We ran DFT (PBEsol) on GaZn2Zr (space group #139) and found that its mean atomic volume is 16.5 Å³/atom.

When ordered Ge0.5Sn2.5C (space group #6) is calculated with DFT (PBEsol), the mass density is 6.732 g/cc, the mean NN distance is 2.217 Å, the a-axis lattice constant is 5.224 Å, the b-axis length is 3.325 Å, the unit-cell edge length c is 9.872 Å and the lattice parameter β (conventional cell) is 96.82 degrees.

We ran PET-OMat-S (machine-learned potential) on PbO (space group Fm-3m) and found that its isotropic shear modulus μ (Hill approximation) is 35.63 GPa, its polycrystalline Young's modulus (Hill) is 94.35 GPa, its C11 is 155.7 GPa, its C12 is 56.07 GPa, its C44 is 28.39 GPa and its Poisson's ratio from the Hill-averaged bulk and shear moduli is 0.324.

We ran PET-OMat-S (machine-learned potential) on CGa2Ti6 (space group #123) and found that its formation energy per atom is -0.50 eV per atom.